Calculated properties

* ErRh2Si2 in I4/mmm, (101) surface, ending in Er over Rh: DFT (r2SCAN) work function 2.81 eV